{"compound": "K2Se5", "space_group": "C2/m", "method": "r2SCAN", "effective mass of electrons [mₑ]": 0.46}
{"compound": "Ga5ScN6", "space_group": "Pmm2", "method": "MGGAC", "effective mass of electrons [mₑ]": 0.24}
{"compound": "NaBaCoH6", "space_group": "F-43m", "method": "rSCAN", "effective mass of electrons [mₑ]": 0.98}
{"compound": "Li2NbVTe4", "space_group": "P-6m2", "method": "LDA", "effective mass of electrons [mₑ]": 1.00}
{"compound": "beta-Lu2Si2O7", "method": "r2SCAN+rVV10+SOC", "effective mass of electrons [mₑ]": 0.48}
{"compound": "Mg2PbZn2Te5", "space_group": "I-4m2", "method": "PBEsol+D3(BJ)", "effective mass of electrons [mₑ]": 0.36}
{"compound": "AsH4Br", "space_group": "P4/nmm", "method": "rev-vdW-DF2", "effective mass of electrons [mₑ]": 0.73}
{"compound": "MgV2S4", "space_group": "Pnnm", "method": "SOGGA", "remark": "doubtful", "effective mass of electrons [mₑ]": 0.82}